{"compound": "GaAlAsSb", "space_group": "R3m", "method": "r2SCAN", "remark": "doubtful: it includes the strain energy of another functional's geometry", "ΔEf [eV/atom]": -0.37}
{"compound": "WMoSi4", "space_group": "Imma", "method": "LDA", "remark": "doubtful: it includes the strain energy of another functional's geometry", "ΔEf [eV/atom]": -0.51}
{"compound": "ZnSiN2", "space_group": "P3m1", "method": "PBE+D3", "remark": "doubtful: it includes the strain energy of another functional's geometry", "ΔEf [eV/atom]": -0.49}
{"compound": "Mn6MgInC2", "space_group": "Fm-3m", "method": "PET-OMat-S (machine-learned potential)", "ΔEf [eV/atom]": -0.06}
{"compound": "Ge3C", "space_group": "P3m1", "method": "LDA", "ΔEf [eV/atom]": 0.58}
{"compound": "Ti5C2N3", "space_group": "I4/mmm", "method": "r2SCAN", "remark": "doubtful: it includes the strain energy of another functional's geometry", "ΔEf [eV/atom]": -1.61}
{"compound": "K4Na4Si3GeAs8", "space_group": "C2", "method": "LDA", "remark": "doubtful: it includes the strain energy of another functional's geometry", "ΔEf [eV/atom]": -0.35}
{"compound": "TlPbI3", "space_group": "Cmcm", "method": "PBE", "remark": "doubtful: it includes the strain energy of another functional's geometry", "ΔEf [eV/atom]": -0.78}
{"compound": "ThFeB4", "space_group": "Cmmm", "method": "PBEsol", "ΔEf [eV/atom]": -0.58}
{"compound": "Ta2V3Si", "space_group": "P63/mmc", "method": "PET-OMat-S (machine-learned potential)", "ΔEf [eV/atom]": -0.34}
{"compound": "In2SeS", "space_group": "Cm", "system": "isolated sheet, 1-layer", "method": "r2SCAN+rVV10", "ΔEf [eV/atom]": -0.65}
{"compound": "NiSn4", "space_group": "Ccce", "method": "r2SCAN", "remark": "doubtful: this method may have relaxed the cell to another structure than the given one", "ΔEf [eV/atom]": 0.00}
{"compound": "KYC4", "space_group": "C2/m", "method": "PBE", "ΔEf [eV/atom]": 0.10}
{"compound": "ZrTaNbMo3C6", "space_group": "Pm", "method": "WC", "remark": "doubtful: it includes the strain energy of another functional's geometry", "ΔEf [eV/atom]": -0.34}
{"compound": "ε-Cu3Sb", "experiment": "Cu3Sb (phase not stated): formation enthalpy -2.5 kcal/mol (298 K)", "method": "PBE", "ΔEf [eV/atom]": 0.08}
{"compound": "HfSTe", "space_group": "P63mc", "method": "PET-OMAD-S (machine-learned potential)", "remark": "doubtful: it includes the strain energy of another functional's geometry", "ΔEf [eV/atom]": -1.07}
{"compound": "InGaZnO4", "space_group": "R3m", "method": "r2SCAN+D3(BJ)", "ΔEf [eV/atom]": -1.91}
{"compound": "NbWS2Se2", "space_group": "Pm", "method": "LDA", "remark": "doubtful: it includes the strain energy of another functional's geometry", "ΔEf [eV/atom]": -0.93}
{"compound": "PtSSe", "space_group": "P21/m", "system": "isolated sheet, 1-layer", "method": "rev-vdW-DF2", "ΔEf [eV/atom]": -0.33}
{"compound": "RbKCu2O4", "space_group": "Amm2", "method": "PBEsol", "ΔEf [eV/atom]": -1.06}
{"compound": "NbWSe3Te", "space_group": "Pm", "method": "PBE+D3(BJ)", "ΔEf [eV/atom]": -0.57}
{"compound": "Fe4CoPt2Ni", "space_group": "Amm2", "method": "PBEsol", "ΔEf [eV/atom]": -0.08}
{"compound": "ZrCl4", "space_group": "P2/c", "experiment": "formation enthalpy -233 kcal/mol (298 K)", "method": "SevenNet-0+D3(BJ) (machine-learned potential)", "ΔEf [eV/atom]": -1.95}
{"compound": "KRbSn2O3", "space_group": "R-3m", "method": "MACE-MPA-0 (machine-learned potential)", "ΔEf [eV/atom]": -1.56}